Relaxed structures from a DFT study of Nb on In's site in InAlP2 (P-4m2)

They can include metastable forms and reference structures, such as a clean host or a free molecule. Learned potentials proposed many of the starting structures, and made any amorphous part.

A periodic cell (Al12In11NbP24, charge +2), relaxed in r2SCAN with forces of up to 0.20 eV/Å left:
48
Lattice="-4.0164 -8.0328 -5.6938 4.0164 -8.0328 5.6938 -8.0328 4.0164 5.6938" pbc="T T T"
Al -6.089 -6.046 -2.825
P -2.019 -12.034 -1.555
P -6.025 -8.043 -1.554
P -6.056 -4.026 -1.567
P -2.053 -4.049 -1.57
P -2.018 -8.045 -1.539
In -4.022 -12.026 0.005
In -4.027 -8.036 0.02
In -4.051 -4.036 0.005
Nb -0.011 -0.003 0.016
In -8.016 -4.022 0.05
P -0.022 -14.126 1.486
P -8.03 -1.991 1.542
P -4.026 -2.022 1.54
P 0.004 -1.953 1.475
P -4.023 -10.047 1.579
P 0.006 -10.045 1.568
P -8.017 -6.043 1.551
P -4.001 -6.027 1.555
P 0.02 -6.023 1.557
Al -6.04 -9.984 2.834
Al -6.002 -6.013 2.842
Al -1.992 -6.009 2.838
Al -10.008 -2.045 2.849
Al -6.027 -2.022 2.841
Al -2.009 -10.043 2.852
Al -9.993 -6.008 2.852
Al -2.051 -1.998 2.851
P -5.993 -8.014 4.143
P -1.963 -8.024 4.12
P -6.021 -4.016 4.134
P -1.984 -4.003 4.122
P -6.019 -0.014 4.129
P -6.141 -12.041 4.206
P 2.109 -8.039 4.193
In -8.013 -7.986 5.639
In -8.045 -0.055 5.624
In -3.972 -8.026 5.682
In -0.026 -8.027 5.746
In -8.016 -4.021 5.687
In -4.006 -4.003 5.664
In -4.018 -0.002 5.687
P -4.014 -6.012 7.222
P -4.004 -2.007 7.232
P -0.03 -5.995 7.255
Al -6.003 -6.083 8.513
Al -2.046 -6.066 8.529
Al -5.992 -1.958 8.513

A periodic cell (Al12In11NbP24, atomic moments summing to 1.3 μB), relaxed in r2SCAN with forces of up to 0.14 eV/Å left:
48
Lattice="-4.0164 -8.0328 -5.6938 4.0164 -8.0328 5.6938 -8.0328 4.0164 5.6938" pbc="T T T"
Al -6.036 -6.029 -2.846
Al -2.009 -6.032 -2.847
P -2.008 -12.049 -1.561
P -6.03 -8.037 -1.554
P -6.037 -4.02 -1.558
P -2.021 -4.024 -1.559
P -2.005 -8.038 -1.549
In -4.011 -12.049 -0.002
In -4.019 -8.034 0
In -8.046 -4.016 0.002
In -4.026 -4.014 -0.002
Nb -0.003 -0.004 0.008
P -0.009 -14.097 1.523
P -4.012 -6.023 1.548
P -0.003 -1.972 1.523
P -4.015 -10.045 1.554
P 0.002 -10.044 1.553
P -8.028 -6.025 1.551
P 0.008 -6.02 1.55
P -8.035 -2.006 1.551
P -4.022 -2.009 1.551
Al -6.027 -10.034 2.843
Al -2.006 -10.044 2.845
Al -10.035 -6.024 2.844
Al -6.019 -6.023 2.843
Al -2.001 -6.022 2.841
Al -6.029 -2.011 2.843
Al -2.016 -2.008 2.846
P -6.015 -8.029 4.133
P -1.995 -8.032 4.129
P -6.022 -4.018 4.136
P -2.001 -4.016 4.136
P -6.024 -0.002 4.129
P -6.079 -12.046 4.161
P 2.06 -8.034 4.156
In -8.025 -8.037 5.684
In -4.003 -8.038 5.685
In 0.012 -8.033 5.693
In -8.026 -4.017 5.694
In -4.013 -4.013 5.688
In -8.033 0.004 5.681
In -4.021 0.006 5.688
P -4.015 -6.029 7.231
P -0.008 -6.02 7.246
P -4.01 -2 7.234
Al -6.017 -6.036 8.531
Al -2.018 -6.027 8.535
Al -6.012 -2.003 8.531

A periodic cell (Al12In11NbP24, charge -2, atomic moments summing to 1.4 μB), relaxed in r2SCAN with forces of up to 0.12 eV/Å left:
48
Lattice="-4.0164 -8.0328 -5.6938 4.0164 -8.0328 5.6938 -8.0328 4.0164 5.6938" pbc="T T T"
Al -2.019 -10.037 -2.806
Al -5.989 -6.038 -2.834
Al -2.013 -6.018 -2.805
P -1.983 -12.077 -1.563
P -6.029 -4.009 -1.551
P -6.036 -8.032 -1.524
P -1.993 -8.03 -1.518
P -1.989 -3.989 -1.544
In -3.988 -12.064 -0.01
In -4.012 -8.036 0.009
In 0.011 -8.037 0.028
In -8.098 -4.008 -0.035
In -4.007 -4.003 -0.002
In -0.001 -12.131 0.06
In -0.001 -3.935 0.069
P -4.006 -10.052 1.549
P 0.003 -10.049 1.545
P -8.061 -6.011 1.549
P 0 -6.022 1.544
P -8.058 -2.007 1.546
P 0.024 -14.186 1.574
P -4.02 -6.02 1.559
P -4.004 -1.996 1.566
P 0.017 -1.876 1.576
Al -6.044 -10.049 2.821
Al -1.995 -10.04 2.84
Al -6.05 -6.029 2.838
Al -1.997 -6.039 2.841
Al -6.043 -1.996 2.831
Al -1.979 -1.991 2.859
P -6.103 -12.054 4.09
P -6.058 -8.043 4.113
P -1.999 -8.041 4.137
P 2.081 -8.037 4.104
P -6.039 -4.013 4.118
P -1.991 -4.029 4.128
P -6.061 0.011 4.118
In -4.037 -8.047 5.66
In 0.059 -8.034 5.664
In -4.019 -4.018 5.662
In -4.054 0.018 5.68
P -4.019 -6.035 7.199
P 0.031 -6.035 7.246
P -4.025 -2.003 7.205
Al -6.005 -6.022 8.526
Al -2.015 -6.025 8.504
Al -6.015 -2.022 8.528
Nb -4.021 -4.017 11.365

A periodic cell (Al12In11NbP24, charge -2, atomic moments summing to 2 μB), relaxed in r2SCAN:
48
Lattice="-4.0164 -8.0328 -5.6938 4.0164 -8.0328 5.6938 -8.0328 4.0164 5.6938" pbc="T T T"
Al -2.024 -10.038 -2.836
Al -5.999 -6.024 -2.846
Al -2.018 -6.012 -2.835
P -1.988 -12.076 -1.562
P -6.029 -8.032 -1.541
P -1.99 -8.025 -1.542
P -6.038 -4.016 -1.536
P -1.998 -3.991 -1.543
In -3.994 -12.066 -0.006
In 0.006 -12.139 0.033
In -4.005 -8.031 -0.004
In 0.003 -8.035 0.022
In -8.114 -3.999 -0.022
In -4.019 -4.003 -0.001
In -0.005 -3.929 0.039
P -0.008 -10.067 1.534
P -3.998 -10.046 1.54
P -8.051 -6.008 1.55
P -0.007 -6.004 1.54
P 0.015 -14.15 1.582
P -4.019 -6.023 1.557
P -8.049 -2.002 1.555
P -4.013 -2.001 1.568
P 0.001 -1.91 1.579
Al -6.028 -10.061 2.818
Al -6.041 -6.028 2.839
Al -6.036 -1.996 2.836
Al -1.99 -2.004 2.846
Al -2 -10.055 2.852
Al -2.004 -6.037 2.854
P -6.078 -12.044 4.099
P -6.039 -8.048 4.116
P -1.989 -8.045 4.145
P 2.052 -8.044 4.095
P -6.03 -4.015 4.131
P -2.004 -4.031 4.146
P -6.043 0.019 4.126
In -4.017 -8.046 5.666
In 0.095 -8.041 5.679
Nb 4.008 -8.032 5.686
In -4.013 -4.024 5.686
In -4.031 0.021 5.683
P -4.026 -6.041 7.217
P 0.022 -6.038 7.243
P -4.023 -1.998 7.213
Al -6.03 -6.02 8.527
Al -2.008 -6.006 8.508
Al -6.025 -2.031 8.526

A periodic cell (Al12In11NbP24, charge -4), relaxed in r2SCAN with forces of up to 0.14 eV/Å left:
48
Lattice="-4.0164 -8.0328 -5.6938 4.0164 -8.0328 5.6938 -8.0328 4.0164 5.6938" pbc="T T T"
Al -2.034 -10.038 -2.824
Al -5.974 -6.03 -2.846
Al -2.036 -6.005 -2.818
P -1.99 -12.08 -1.585
P -1.972 -3.981 -1.551
P -6.039 -8.033 -1.529
P -1.987 -8.025 -1.522
P -6.001 -4.008 -1.544
In -8.11 -3.992 -0.07
In -4.011 -8.037 0.003
In 0.009 -8.039 0.035
Nb -12.03 -4.024 0.005
In -3.985 -3.988 -0.007
In -0.027 -12.15 0.069
In 0.005 -3.917 0.079
P -3.997 -10.058 1.542
P 0.017 -14.215 1.55
P 0.006 -10.049 1.551
P -8.062 -5.992 1.55
P -4.024 -6.015 1.553
P 0.002 -6.025 1.553
P -8.065 -2.014 1.564
P -4.01 -1.988 1.573
P 0.013 -1.859 1.562
Al -6.034 -10.068 2.825
Al -1.994 -10.043 2.841
Al -6.056 -6.033 2.834
Al -2.006 -6.045 2.839
Al -6.045 -1.991 2.827
Al -1.977 -1.993 2.848
P -6.146 -12.049 4.117
P -6.072 -8.048 4.109
P -2.038 -8.044 4.137
P -6.037 -4.015 4.118
P -2 -4.032 4.126
P -6.052 0.021 4.112
P 2.153 -8.037 4.161
In 0.072 -8.035 5.626
In -4.06 -8.059 5.671
In -4.018 -4.026 5.673
In 0.032 -4.046 5.676
In -4.053 0.028 5.689
P -4.019 -6.043 7.208
P 0.034 -6.049 7.245
P -4.021 -2.002 7.208
Al -6.008 -5.988 8.538
Al -2.002 -6.002 8.506
Al -6.019 -2.056 8.538

A periodic cell (Al12In11NbP24, charge -3, atomic moments summing to 0.7 μB), relaxed in r2SCAN with forces of up to 0.11 eV/Å left:
48
Lattice="-4.0164 -8.0328 -5.6938 4.0164 -8.0328 5.6938 -8.0328 4.0164 5.6938" pbc="T T T"
Nb -4.018 -8.029 -5.678
Al -2.012 -10.028 -2.814
Al -5.982 -6.033 -2.845
Al -2.011 -6.013 -2.81
P -1.986 -12.074 -1.569
P -5.992 -4.006 -1.554
P -6.03 -8.026 -1.526
P -1.99 -8.024 -1.513
P -1.966 -3.976 -1.547
In -8.099 -3.994 -0.083
In -4.011 -8.036 0.015
In 0.014 -8.029 0.035
In -3.983 -3.99 -0.01
In -0.012 -12.121 0.07
In 0.016 -3.927 0.077
P -8.058 -5.99 1.541
P -8.058 -2.015 1.549
P 0.029 -14.182 1.574
P -4.006 -10.058 1.553
P 0.006 -10.031 1.559
P -4.021 -6.01 1.554
P 0.003 -6.023 1.558
P -4.006 -1.985 1.564
P 0.025 -1.869 1.584
Al -6.049 -10.062 2.825
Al -1.996 -10.037 2.842
Al -6.054 -6.026 2.829
Al -2.006 -6.042 2.843
Al -6.041 -1.991 2.82
Al -1.981 -1.982 2.847
P -6.153 -12.05 4.11
P -6.072 -8.042 4.108
P -2.043 -8.039 4.14
P 2.125 -8.028 4.141
P -6.041 -4.011 4.113
P -1.997 -4.025 4.12
P -6.049 0.019 4.111
In 0.052 -8.029 5.63
In -4.063 -8.05 5.669
In -4.021 -4.017 5.659
In 0.025 -4.037 5.679
In -4.048 0.028 5.681
P -4.022 -6.028 7.203
P 0.028 -6.039 7.249
P -4.029 -2.002 7.204
Al -6 -5.99 8.539
Al -2.013 -6.005 8.505
Al -6.012 -2.037 8.538

A periodic cell (Al12In11NbP24, charge -3, atomic moments summing to 1.8 μB), relaxed in r2SCAN:
48
Lattice="-4.0164 -8.0328 -5.6938 4.0164 -8.0328 5.6938 -8.0328 4.0164 5.6938" pbc="T T T"
P -3.99 -6.177 -4.097
Al -2.019 -10.038 -2.814
Al -5.989 -6.03 -2.839
Al -2.011 -6.008 -2.814
P -1.978 -12.086 -1.56
P -6.035 -8.029 -1.525
P -1.981 -8.024 -1.528
P -6.034 -4.013 -1.535
P -1.99 -3.98 -1.536
In -3.985 -12.069 -0.006
In -4.001 -8.032 0.001
In 0.01 -8.037 0.036
In -8.13 -4 -0.031
In -4.015 -3.997 0.006
In 0.006 -12.177 0.062
In -0.005 -3.891 0.074
P -0.009 -10.074 1.53
P -3.994 -10.048 1.542
P -8.061 -6.004 1.549
P -0.008 -6 1.535
P -8.058 -2.002 1.549
P -4.018 -6.023 1.565
P -4.007 -1.992 1.579
P 0.013 -1.846 1.594
Al -6.039 -10.059 2.809
Al -6.052 -6.031 2.838
Al -6.047 -1.99 2.835
Al -1.993 -10.051 2.852
Al -1.997 -6.044 2.854
Al -1.978 -1.992 2.854
P -6.089 -12.047 4.074
P -6.058 -8.053 4.106
P -1.981 -8.047 4.149
P 2.057 -8.046 4.067
P -6.039 -4.014 4.119
P -1.994 -4.033 4.14
P -6.062 0.024 4.118
In -4.029 -8.051 5.65
In 0.117 -8.04 5.677
In -4.017 -4.026 5.67
In -4.05 0.025 5.68
P -4.028 -6.045 7.201
P 0.032 -6.041 7.246
P -4.03 -2.002 7.2
Al -6.026 -6.027 8.519
Al -2.015 -6.012 8.498
Al -6.025 -2.027 8.522
Nb -4.033 -4.014 11.348

A periodic cell (Al12In11NbP24, charge -1, atomic moments summing to 1.7 μB), relaxed in r2SCAN with forces of up to 0.12 eV/Å left:
48
Lattice="-4.0164 -8.0328 -5.6938 4.0164 -8.0328 5.6938 -8.0328 4.0164 5.6938" pbc="T T T"
Al -2.011 -10.037 -2.817
Al -6.009 -6.029 -2.834
Al -2.008 -6.022 -2.817
P -1.992 -12.072 -1.559
P -6.033 -8.032 -1.534
P -1.996 -8.03 -1.524
P -6.037 -4.013 -1.543
P -2.001 -3.996 -1.548
In -3.996 -12.062 -0.005
In 0.005 -12.104 0.019
In -4.016 -8.033 0.009
In 0.012 -8.033 0.02
In -8.095 -4.009 -0.026
In -4.016 -4.004 -0.001
In 0.002 -3.959 0.021
Nb -0.01 0.001 0.011
P -4.007 -10.051 1.549
P -0.002 -10.057 1.545
P 0.001 -6.009 1.544
P -8.051 -2.007 1.55
P 0.014 -14.122 1.576
P -8.052 -6.012 1.551
P -4.02 -6.018 1.556
P -4.009 -1.998 1.56
P 0.013 -1.938 1.575
Al -6.036 -10.056 2.823
Al -2.001 -10.049 2.843
Al -6.04 -6.026 2.838
Al -2.002 -6.027 2.841
Al -6.035 -2.002 2.832
Al -1.995 -2 2.858
P -6.107 -12.055 4.114
P -6.037 -8.045 4.117
P -1.995 -8.038 4.13
P 2.078 -8.04 4.111
P -6.031 -4.015 4.126
P -1.997 -4.024 4.137
P -6.042 0.011 4.119
In -4.019 -8.048 5.667
In 0.052 -8.037 5.665
In -4.017 -4.018 5.675
In -4.039 0.017 5.685
P -4.017 -6.038 7.207
P 0.022 -6.035 7.241
P -4.02 -2.001 7.212
Al -6.012 -6.023 8.519
Al -2.011 -6.019 8.506
Al -6.015 -2.021 8.522

A periodic cell (Al12In11NbP24, charge +1, atomic moments summing to 0.7 μB), relaxed in r2SCAN with forces of up to 0.17 eV/Å left:
48
Lattice="-4.0164 -8.0328 -5.6938 4.0164 -8.0328 5.6938 -8.0328 4.0164 5.6938" pbc="T T T"
Nb -4.021 -8.035 -5.68
Al -6.067 -6.034 -2.832
P -2.009 -12.044 -1.552
P -6.031 -8.038 -1.551
P -6.068 -4.022 -1.553
P -2.044 -4.033 -1.555
P -2.008 -8.041 -1.542
In -4.015 -12.035 0.002
In -4.023 -8.031 0.007
In -8.061 -4.017 0.031
In -4.052 -4.026 0.007
P -0.014 -14.122 1.531
P -8.038 -1.995 1.546
P -4.025 -2.016 1.548
P -0.004 -1.95 1.525
P 0.004 -10.061 1.555
P -4.014 -10.041 1.562
P -8.027 -6.033 1.552
P -4.007 -6.026 1.556
P 0.015 -6.012 1.551
Al -6.029 -10.009 2.831
Al -2.006 -10.049 2.847
Al -6.013 -6.017 2.844
Al -1.993 -6.012 2.84
Al -6.032 -2.013 2.842
Al -10.014 -6.018 2.854
Al -10.026 -2.025 2.856
Al -2.036 -2.006 2.855
P -5.995 -8.024 4.136
P -1.955 -8.031 4.119
P 2.105 -8.043 4.146
P -6.022 -4.014 4.134
P -1.996 -4.01 4.135
P -6.028 -0.003 4.13
P -6.128 -12.041 4.151
In -8.01 -8.031 5.657
In -3.972 -8.035 5.675
In 0.02 -8.031 5.721
In -8.02 -4.021 5.694
In -4.012 -4.009 5.678
In -8.044 -0.008 5.653
In -4.024 0.004 5.687
P -4.014 -6.028 7.219
P -0.015 -6.008 7.245
P -4.006 -2.001 7.229
Al -6.009 -6.066 8.516
Al -2.031 -6.047 8.524
Al -6.001 -1.978 8.52

A periodic cell (Al24In23NbP48, charge +2), relaxed in r2SCAN:
96
Lattice="0 8.0328 11.3876 8.0328 -12.0491 0 8.0328 12.0491 0" pbc="T T T"
In 4.029 -4.031 0.001
In 12.029 -4.03 0
In 4.04 0.003 0.046
In 8.029 0.007 0.013
In 12.019 0.002 0.048
In 4.028 4.03 0.003
In 8.03 4.036 0.001
In 12.034 4.031 0.003
Nb 8.024 12.048 0.016
P 8.029 -10.145 1.501
P 8.03 -6.058 1.546
P 4.022 -2.02 1.547
P 8.027 -2.021 1.538
P 12.032 -2.022 1.549
P 8.024 10.138 1.492
P 4.024 2.022 1.554
P 8.031 2.028 1.555
P 12.037 2.023 1.554
P 4.012 6.024 1.555
P 12.043 6.025 1.558
P 8.027 6.061 1.555
Al 6.019 -6.035 2.839
Al 10.037 -6.035 2.841
Al 6.033 -2.009 2.848
Al 10.02 -2.013 2.849
Al 6.014 6.04 2.849
Al 10.038 6.039 2.849
Al 2.054 1.984 2.871
Al 6.031 2.019 2.863
Al 10.027 2.016 2.864
Al 14.005 1.982 2.871
Al 5.969 10.059 2.863
Al 10.082 10.065 2.862
P 6.022 -4.024 4.128
P 10.039 -4.027 4.132
P 6.021 -0.001 4.139
P 10.038 -0.006 4.139
P 1.996 4.002 4.13
P 6.021 4.037 4.146
P 10.038 4.034 4.146
P 14.063 4.004 4.128
P 6.032 8.051 4.138
P 10.024 8.055 4.132
P 2.01 -0.004 4.171
P 14.048 -0.011 4.167
In 8.029 -4.013 5.67
In 4.039 0.001 5.715
In 8.029 0.018 5.682
In 12.018 0.002 5.714
In 4.008 4.01 5.691
In 8.029 4.021 5.698
In 12.05 4.009 5.69
In 4.008 8.039 5.685
In 8.03 8.038 5.703
In 12.051 8.044 5.676
In 8.027 12.048 5.719
In 8.028 16.048 5.686
P 8.028 -6.021 7.222
P 8.031 -2.01 7.226
P 8.027 2.008 7.241
P 8.027 6.029 7.245
P 12.06 6.042 7.243
P 8.029 14.063 7.248
P 4.009 2.013 7.251
P 12.047 2.013 7.251
P 3.994 6.034 7.252
P 4.003 10.027 7.263
P 8.029 10.037 7.254
P 12.057 10.023 7.263
Al 6.044 -1.961 8.52
Al 10.015 -1.962 8.523
Al 6.022 2.018 8.533
Al 10.032 2.021 8.53
Al 1.98 5.98 8.521
Al 6.015 6.018 8.538
Al 10.037 6.02 8.535
Al 14.073 5.985 8.517
Al 6.019 10.048 8.549
Al 10.038 10.048 8.548
Al 6.02 14.049 8.537
Al 10.035 14.048 8.539
P 6.008 0.006 9.837
P 10.057 0.009 9.834
P 2.022 4.01 9.837
P 6.021 4.015 9.832
P 10.04 4.017 9.83
P 14.036 4.015 9.832
P 6.001 8.031 9.831
P 10.059 8.032 9.832
P 6.022 12.052 9.839
P 10.038 12.051 9.84
P 1.882 8.033 9.904
P 14.175 8.037 9.897
In 8.034 0.018 11.337
In 8.028 16.044 11.333
In 8.031 4.002 11.378

A periodic cell (Al24In23NbP48, atomic moments summing to 1.3 μB), relaxed in r2SCAN:
96
Lattice="0 8.0328 11.3876 8.0328 -12.0491 0 8.0328 12.0491 0" pbc="T T T"
In 8.036 -8.061 0.004
In 4.013 -4.014 -0.001
In 8.033 -4.022 0.002
In 12.052 -4.014 -0.001
In 8.032 0.002 0
Nb 16.052 0.001 0.007
In 8.034 4.022 0
In 12.054 4.014 -0.001
In 8.033 8.057 0.003
P 8.039 -10.108 1.528
P 8.032 -6.041 1.546
P 4.011 -2.005 1.549
P 12.05 -2.006 1.549
P 4.015 2.004 1.547
P 4.014 6.023 1.545
P 8.03 6.036 1.548
P 12.048 6.023 1.546
P 8.032 10.106 1.524
P 8.031 -2.01 1.55
P 8.029 2.012 1.551
P 12.048 2.006 1.55
Al 6.022 -6.028 2.843
Al 10.039 -6.027 2.844
Al 6.019 -2.008 2.844
Al 10.04 -2.009 2.843
Al 6.018 2.011 2.848
Al 10.039 2.009 2.845
Al 14.058 2.003 2.841
Al 6.021 6.028 2.844
Al 10.039 6.026 2.845
Al 6.024 10.042 2.845
Al 10.038 10.045 2.847
Al 2.011 2.003 2.85
P 6.029 -4.018 4.138
P 10.04 -4.018 4.139
P 2.009 -0.002 4.149
P 6.021 0 4.14
P 10.043 0 4.139
P 14.055 -0.002 4.141
P 2.005 4.015 4.14
P 6.026 4.022 4.142
P 10.04 4.017 4.143
P 14.059 4.012 4.137
P 6.023 8.034 4.143
P 10.04 8.035 4.139
In 8.033 -4.016 5.694
In 4.017 -0.004 5.699
In 8.032 0.002 5.689
In 12.049 -0.001 5.694
In 4.013 4.02 5.693
In 8.032 4.02 5.697
In 12.052 4.02 5.692
In 4.013 8.031 5.695
In 8.032 8.035 5.692
In 12.052 8.034 5.689
In 8.029 12.047 5.695
In 8.031 16.064 5.691
P 8.031 -6.029 7.238
P 8.031 -2.004 7.239
P 4.016 2.009 7.242
P 8.032 2.008 7.244
P 12.047 2.01 7.241
P 8.031 6.029 7.248
P 12.051 6.03 7.244
P 4.009 10.04 7.247
P 8.033 10.038 7.247
P 12.057 10.032 7.247
P 8.03 14.057 7.244
P 4.007 6.025 7.251
Al 6.032 -2.009 8.545
Al 10.032 -2.012 8.544
Al 6.023 2.008 8.54
Al 10.04 2.008 8.54
Al 1.997 6.025 8.546
Al 6.018 6.024 8.543
Al 10.041 6.025 8.543
Al 14.061 6.024 8.539
Al 6.02 10.043 8.539
Al 10.044 10.043 8.54
Al 6.021 14.058 8.54
Al 10.039 14.058 8.539
P 6.029 0.001 9.835
P 10.039 -0.002 9.832
P 2.005 4.014 9.835
P 6.025 4.015 9.837
P 10.042 4.015 9.836
P 14.06 4.017 9.834
P 6.017 8.035 9.833
P 10.05 8.035 9.835
P 6.025 12.05 9.836
P 10.045 12.051 9.836
P 1.932 8.032 9.868
P 14.124 8.03 9.859
In 3.995 8.033 11.378
In 12.07 8.034 11.381
In 4.014 12.046 11.385

A periodic cell (Al24In23NbP48, charge -1, atomic moments summing to 1.7 μB), relaxed in r2SCAN:
96
Lattice="0 8.0328 11.3876 8.0328 -12.0491 0 8.0328 12.0491 0" pbc="T T T"
In 8.036 -8.097 0.03
In 4.008 -4.006 0.002
In 8.035 -4.024 0.012
In 12.063 -4.006 0.002
In 4.009 4.005 -0.001
In 8.035 4.027 0.004
In 8.034 8.097 0.031
Nb 8.013 12.042 0.033
P 8.034 -6.042 1.549
P 4.004 -1.998 1.55
P 8.034 2.008 1.548
P 12.066 1.998 1.549
P 4.019 6.021 1.542
P 8.033 6.039 1.547
P 12.049 6.021 1.542
P 8.04 -10.114 1.578
P 8.033 -2.005 1.553
P 12.065 -1.997 1.551
P 4.006 1.997 1.55
P 8.038 10.109 1.585
Al 6.022 -6.023 2.845
Al 10.044 -6.022 2.845
Al 6.013 -2.003 2.84
Al 10.052 -2.002 2.839
Al 6.016 2.005 2.838
Al 10.05 2.005 2.835
Al 6.024 6.021 2.846
Al 10.041 6.021 2.845
Al 1.999 2 2.861
Al 14.074 2.004 2.86
Al 6.038 10.043 2.866
Al 10.032 10.046 2.865
P 6.023 -4.013 4.136
P 10.05 -4.011 4.134
P 6.021 0.003 4.142
P 10.048 0.005 4.14
P 2.023 4.023 4.144
P 6.028 4.012 4.14
P 10.043 4.01 4.137
P 14.052 4.023 4.145
P 6.019 8.02 4.15
P 10.051 8.022 4.147
P 2.015 -0.001 4.164
P 14.056 0.001 4.162
In 8.037 -4.014 5.683
In 4.014 0.002 5.708
In 8.035 0.005 5.686
In 12.054 0 5.704
In 0.005 4.014 5.682
In 4.024 4.023 5.702
In 8.037 4.017 5.696
In 12.045 4.016 5.698
In 4.015 8.027 5.705
In 8.036 8.03 5.688
In 12.055 8.027 5.704
In 8.036 12.047 5.705
P 8.033 -6.029 7.219
P 8.035 -2.003 7.22
P 8.035 2.01 7.248
P 8.034 6.024 7.249
P 12.045 6.018 7.248
P 4.016 10.041 7.249
P 8.033 10.031 7.25
P 12.05 10.039 7.247
P 8.034 14.06 7.249
P 4.021 2.012 7.256
P 12.047 2.009 7.253
P 4.017 6.021 7.256
Al 6.037 -2.026 8.53
Al 10.029 -2.031 8.537
Al 1.992 6.044 8.538
Al 6.024 6.027 8.548
Al 10.041 6.025 8.547
Al 14.068 6.039 8.528
Al 6.022 10.036 8.545
Al 10.043 10.036 8.544
Al 6.029 2.003 8.555
Al 10.039 2 8.555
Al 6.026 14.066 8.552
Al 10.039 14.069 8.553
P 6.039 -0.014 9.834
P 10.033 -0.015 9.835
P 1.999 4.03 9.84
P 6.029 4.017 9.844
P 10.042 4.015 9.844
P 14.07 4.029 9.836
P 1.908 8.033 9.832
P 6.009 8.034 9.842
P 10.06 8.032 9.843
P 14.143 8.032 9.807
P 6.027 12.048 9.838
P 10.044 12.049 9.836
In 3.941 8.032 11.357
In 8.033 8.034 11.381
In 12.122 8.033 11.357
In 12.062 12.039 11.384

A periodic cell (Al24In23NbP48, charge +1, atomic moments summing to 0.7 μB), relaxed in r2SCAN:
96
Lattice="0 8.0328 11.3876 8.0328 -12.0491 0 8.0328 12.0491 0" pbc="T T T"
In 4.021 -4.025 0
In 12.039 -4.024 -0.001
In 3.995 0.001 0.021
In 8.029 0.004 0.003
In 12.064 0.001 0.021
Nb 16.054 -0.002 0.012
In 4.022 4.022 0
In 12.043 4.024 -0.001
P 8.032 -10.142 1.539
P 8.031 -6.069 1.542
P 4.016 -2.015 1.546
P 8.03 -2.019 1.539
P 12.043 -2.015 1.547
P 4.018 2.014 1.55
P 8.032 2.024 1.547
P 12.047 2.016 1.549
P 8.029 6.066 1.547
P 8.03 10.135 1.533
P 4.014 6.023 1.551
P 12.046 6.023 1.553
Al 6.021 -6.037 2.841
Al 10.038 -6.038 2.842
Al 6.027 -2.008 2.843
Al 10.03 -2.011 2.843
Al 6.018 6.037 2.847
Al 10.038 6.037 2.846
Al 2.032 1.993 2.864
Al 6.027 2.016 2.851
Al 10.034 2.013 2.85
Al 14.03 1.993 2.863
Al 5.996 10.049 2.859
Al 10.063 10.054 2.86
P 6.023 -4.022 4.127
P 10.041 -4.025 4.129
P 6.022 0.001 4.135
P 10.04 -0.002 4.134
P 2.005 4.006 4.139
P 6.023 4.03 4.141
P 10.039 4.027 4.139
P 14.057 4.007 4.138
P 6.027 8.042 4.144
P 10.034 8.045 4.14
P 2.015 -0.004 4.166
P 14.047 -0.007 4.16
In 8.031 -4.014 5.675
In 4.032 0.001 5.708
In 8.031 0.013 5.679
In 12.03 0.003 5.704
In 4.014 4.013 5.695
In 8.031 4.019 5.695
In 12.047 4.011 5.692
In 4.01 8.035 5.689
In 8.032 8.034 5.701
In 12.053 8.037 5.683
In 8.029 12.046 5.708
In 8.03 16.052 5.687
P 8.029 -6.027 7.22
P 8.032 -2.004 7.221
P 8.029 2.008 7.24
P 12.046 2.01 7.25
P 4.003 6.029 7.247
P 8.028 6.026 7.247
P 12.053 6.031 7.24
P 12.055 10.029 7.25
P 8.031 14.059 7.246
P 4.015 2.01 7.251
P 4.008 10.035 7.25
P 8.031 10.036 7.252
Al 6.038 -1.984 8.523
Al 10.024 -1.988 8.525
Al 6.025 2.012 8.54
Al 10.034 2.013 8.535
Al 1.988 6.001 8.525
Al 6.015 6.02 8.54
Al 10.04 6.021 8.538
Al 14.066 6.004 8.52
Al 6.017 10.044 8.544
Al 10.043 10.043 8.543
Al 6.022 14.055 8.539
Al 10.037 14.052 8.541
P 6.018 -0.001 9.835
P 10.051 -0.001 9.831
P 2.014 4.014 9.834
P 6.023 4.015 9.836
P 10.04 4.015 9.833
P 14.046 4.019 9.833
P 5.994 8.031 9.836
P 10.066 8.031 9.837
P 14.167 8.035 9.848
P 10.041 12.049 9.836
P 6.023 12.051 9.835
P 1.888 8.03 9.857
In 8.036 -0.027 11.358
In 8.032 3.996 11.384
In 8.032 12.072 11.385
In 8.031 16.087 11.356

A periodic cell (Al12In11NbP24, charge +2), relaxed in HSE06:
48
Lattice="-4.0164 -8.0328 -5.6938 4.0164 -8.0328 5.6938 -8.0328 4.0164 5.6938" pbc="T T T"
Al -6.089 -6.051 -2.831
P -2.025 -12.027 -1.553
P -2.053 -4.053 -1.566
P -6.061 -4.032 -1.567
P -6.022 -8.042 -1.549
P -2.015 -8.044 -1.534
In -4.029 -12.022 0.003
In -4.024 -8.037 0.021
In -8.026 -4.022 0.045
In -4.053 -4.04 0.001
Nb -0.015 -0.003 0.014
P -0.019 -14.146 1.472
P -8.015 -6.041 1.545
P -8.028 -1.994 1.535
P -4.027 -2.026 1.533
P 0.003 -1.932 1.463
P 0.01 -10.053 1.566
P -4.026 -10.046 1.576
P -4.003 -6.029 1.551
P 0.022 -6.018 1.557
Al -6.041 -9.987 2.841
Al -9.993 -6.002 2.847
Al -6.003 -6.012 2.845
Al -1.994 -6.008 2.84
Al -10.006 -2.049 2.847
Al -6.026 -2.021 2.843
Al -2.051 -1.992 2.846
Al -2.009 -10.045 2.853
P -5.991 -8.015 4.148
P -1.956 -8.024 4.126
P -6.024 -4.014 4.141
P -1.988 -3.997 4.122
P -6.018 -0.013 4.137
P -6.162 -12.043 4.216
P 2.126 -8.036 4.201
In -8.017 -7.996 5.636
In -8.045 -0.045 5.626
In -3.97 -8.026 5.68
In -0.014 -8.026 5.749
In -8.017 -4.021 5.695
In -4.006 -4.004 5.662
In -4.015 -0.003 5.689
P -4.013 -6.011 7.217
P -4.002 -2.01 7.23
P -0.034 -5.992 7.25
Al -5.997 -6.086 8.517
Al -2.048 -6.065 8.534
Al -5.988 -1.954 8.518
